Calculated properties

rev-vdW-DF2 predicts that the (10-10) surface of NiAs-type CoS (space group P63/mmc) (14.3 Å film) (remark: doubtful: it includes the strain energy of another functional's geometry) has a surface formation energy of 0.8 J m⁻².

LDA gives a (010)-oriented surface of Sn₂Si₅C (space group Cm, #8) (film 7.7 angstroms in thickness) (remark: doubtful: it includes the strain energy of another functional's geometry) a surface formation energy of 1.3 J m⁻².

SG4 predicts that a (0001)-oriented surface of rhombohedral polonium (film 12.6 angstroms in thickness) has a surface formation energy of 0.5 J m⁻².

HSE06 gives a (100)-oriented surface of ordered Ga₀.₂Al₀.₈P₀.₂As₀.₈ (space group Imm2, #44) (film 6.0 angstroms in thickness) a surface formation energy of 0.9 J m⁻².

r²SCAN+SOC predicts that a (101)-oriented surface of CaBi₂F₈ (space group I4/mmm, #139) (film 10.0 angstroms in thickness) (remark: doubtful: it includes the strain energy of another functional's geometry) has a surface formation energy of 0.3 J m⁻².

BEEF-vdW predicts that the (001) surface of Ag4Al7 (space group C2/m) (13.1 Å film) (remark: doubtful: it includes the strain energy of another functional's geometry) has a surface formation energy of 1.0 J m⁻².

HSE06 gives a (112̄0)-oriented surface of Ca₂AgAuAs₂ (space group P6̄m2, #187) (film 6.6 angstroms in thickness) (remark: doubtful: it includes the strain energy of another functional's geometry) a surface formation energy of 0.9 J m⁻².

PBEsol gives the (100) surface of Hf2TiCrN4 (space group I-4m2) (8.8 Å film) a surface formation energy of 1.4 J m⁻².